Crystal & Space group & Theory & Remark & ε(0) \\
\hline
NaSbO2 & C2/c, No. 15 & DFT (PBEsol) & doubtful & 15.2 \\